Calculated properties

molybdenum carbide Mo2C (Pbcn), N_i center, N pushes one C aside and takes its lattice position, N2 atmosphere at 1 bar, barring compound formation by r2SCAN+rVV10 on rescaled r2SCAN geometries (remark: not checked against measurements; the lowest interstitial has a host atom off its site, which may take a high barrier to reach; in the undisturbed crystal it would dissolve less, bind to vacancies more strongly and perhaps move faster) → log10 of the nitrogen solubility (atoms per host atom) at 100 °C -11.1, log10 of the nitrogen solubility (atoms per host atom) at 400 °C -8.2, log10 of the nitrogen solubility (atoms per host atom) at 800 °C -6.7
molybdenum silicide Mo3Si (Pm-3n), N_i center, in equilibrium with NH3 and H2 at 1 bar each, compound phases excluded by PBEsol on rescaled r2SCAN geometries (remark: not checked against measurements) → log10 of the nitrogen solubility (atoms per host atom) at 100 °C -39.4, log10 of the nitrogen solubility (atoms per host atom) at 400 °C -21.0, log10 of the nitrogen solubility (atoms per host atom) at 800 °C -12.2